First-principles data

[PBE] PtAgCu2 (R-3m, No. 166), uniaxial strain ∥ [0001]: +0.8%: average transverse strain = -0.199 %
[PBE+D3(BJ)] V3S4Se2 (P-3m1, No. 164), uniaxial strain ∥ [11-20]: +0.5%: average transverse strain = -0.091 %